Computed values

When the gas-phase ion-pair formation e⁻ + SiH3OO → SiH3O⁺ (rearranged) + O⁻ + e⁻ (parent molecule: silylperoxyl radical) is calculated with ωB97M-V//ωB97X-D3(BJ) (remark: not checked against measurements), the Eth (thermochemical, 0 K) is 7.36 eV.

We ran ωB97M-V//ωB97X-D3(BJ) on gaseous Ir(NO)⁺ (cation of: nitrosyliridium) and found that its GS spin multiplicity is 2.

When the splitting of surface-bound SiI2N(C(CH3)(NCH3))(CH3) into surface-bound SiIN(C(CH3)(NCH3))(CH3) and one iodine adatom on the CoSi(100) face terminated by both cobalt and silicon is calculated with optB88-vdW//rev-vdW-DF2 (remark: not checked against measurements; an adsorbate has partly split; close to its periodic image, so may depend on the cell's size), the energy of reaction with all species adsorbed separately is -0.34 eV.

When gaseous WHCl2 (name: dichlorohydridotungsten) is calculated with binary-encounter-Bethe (BEB) theory on Hartree-Fock orbitals with an ωB97M-V threshold (remark: not checked against measurements; Hartree-Fock's electronic state may differ from DFT's), the total electron ionization cross section at 10 eV is 0.127 Å², the total electron ionization cross section at 12 eV is 0.377 Å², the total electron ionization cross section at 15 eV is 1.54 Å², the total electron ionization cross section at 20 eV is 4.49 Å², the total electron ionization cross section at 30 eV is 8.10 Å² and the total electron ionization cross section at 50 eV is 10.8 Å².